Simulation summary

zinc-blende BN, vacancy-carbon pair (VN–CB), charge +1, spin 1/2, about C3v symmetry, nucleus: B with 4 N at 1.55 to 1.59 Å, 2.54 Å from the atom with the most spin, mean of 6 alike / HSE06 / e²qQ/h for ¹¹B 0.45 MHz / EFG asymmetry (V_xx − V_yy)/V_zz 0.26 / net spin within the atom's Voronoi cell 0.002 electrons / p-orbital spin population in the atom's PAW sphere 0.001 electrons